Simulation summary

ωB97M-V without VV10//ωB97X-D3(BJ) gives gaseous S(OH) (name: hydroxosulfur) (remark: not checked against measurements) a mean static electronic polarizability of 4.05 Å³. PBEsol ΔSCF on r²SCAN+rVV10 geometries predicts that a surface Si atom (bonded to 3 Si and 4 Ti, and to C of the adsorbate; 0.1 Å above the adsorbate-free surface's top heavy atom) beside intact adsorbed pyrrole on clean C54-TiSi₂(001) (adsorbed at an areal density of 0.64/nm²) (remark: its lab check passed, but had no case like this; the thin slab distorts; the surface is metastable, as it has a lower form) has a core-level Si 2p3/2 binding energy (from the Fermi level, calibrated to one measured line) of 99.46 eV and a core-level Si 2p3/2 binding-energy shift (relative to the substrate's own line) of 0.30 eV. LAK on r²SCAN geometries predicts that an In atom (bonded to 5 O; 3.00 Å from the defect) at interstitial H (charge -1; as H on metal; nearest metals Ga at 1.5 Å, In at 3.0 Å, Ga at 3.2 Å, Ga at 3.4 Å and Ga at 3.5 Å) in reduced-density amorphous InGaZnO₄ (ρ = 4.75 g cm⁻³) (remark: such values missed their lab check, which had only other elements; a learned potential made the glass; usually not the lowest form at this charge) has a quadrupole coupling C_Q of ¹¹⁵In of 225 MHz. PBEsol (partly with r²SCAN force constants) + T-matrix and Boltzmann transport gives Se replacing N in α-GaN (N_defect = 1e20 cm^-3, charge state +1, free-carrier scattering omitted) (remark: the same calculation in r2SCAN missed its lab check on dopants that give free carriers) a mean phonon-defect scattering rate from the mass change alone (1 THz) of 0.044 ns⁻¹, a mean phonon-defect scattering rate from the mass change alone (1.5 THz) of 0.24 ns⁻¹, a mean phonon-defect scattering rate from the mass change alone (2 THz) of 0.84 ns⁻¹, a mean phonon-defect scattering rate from the mass change alone (3 THz) of 6.4 ns⁻¹, a mean phonon-defect scattering rate from the mass change alone (4 THz) of 31 ns⁻¹ and a mean phonon-defect scattering rate from the mass change alone (6 THz) of 12 ns⁻¹. optB88-vdW//rev-vdW-DF2 gives detachment of the C(CH₂)CHCHCHCH ring from Rh(cyclo[C(CH₂)CHCHCHCH])* on Rh(211), with both the ring and Rh remaining adsorbed (remark: this method puts whole depositions too far uphill) a reaction energy (each species adsorbed separately) of 0.12 eV. rev-vdW-DF2 on r²SCAN+rVV10 geometries predicts that one H2 molecule in SiO₂ glass of ordinary density modelled by the bond-switching method (lowest-energy site in one cell, centered 3.09 Å from the nearest atom of the pristine glass, shortest contact H–O 2.74 Å) (remark: not checked against measurements; the glass is a bond-switching model) has a solution energy (from the free gas, negative if bound) of -0.15 eV. r2SCAN predicts that interstitial Ta in amorphous Ru₅₀Ta₅₀ (atom relaxed after insertion at the largest voids, unweighted mean over sites) (remark: a learned potential made the glass) has a Bader charge of Ta (at rest) of 0.71 e, a Bader volume of Ta (at rest) of 14.8 Å³, a magnetic moment of Ta (at rest) of 0.0 μB and a distance from Ta to its nearest atom (at rest) of 2.50 Å. one-shot HSE06 on r²SCAN+rVV10 orbitals and geometries predicts that a free-standing (111) slab of nonpolar orthorhombic (Pbcn) ZrO₂ with 5 cation layers (planes indexed using lattice constants 5.0, 5.6, 5.2 Å, after adsorption of 1 HF on each face of the 48 Å² cell) (remark: not checked against measurements) has an energy of the crystal that it was cut from relative to the bulk monoclinic (P21/c) phase of 108.6 meV per cation.